formula, case, functional, remark, "log10 of the net rate per site in s⁻¹, ignoring competing reactions (250 °C)", "log10 of the net rate per site in s⁻¹, ignoring competing reactions (400 °C)", "log10 of the net rate per site in s⁻¹, ignoring competing reactions (550 °C)"
a-SiO2 with an OH site density of 4.1 sites/nm², "reaction O-[C6H15Si]* + MoO2Cl2 → O-MoOCl2(O[C6H15Si])* at a full inhibitor layer of butyl(dimethylamino)dimethylsilane (bound by SiMe2(nBu)(NMe2) + H* → SiC6H15* + C2H7N; 2.1 per nm²), less one molecule per cell,, A = 1.45 nm², P = 10 Pa", transition-state theory on ωB97M-V//r2SCAN+rVV10, "not checked against measurements; an unconfirmed saddle; one patch of a glass that a learned potential made; the product can fall back, so it assumes a further step that takes 1 s; the slab has a lower form; with estimated vibrations", -9.8, -10.5, -11.1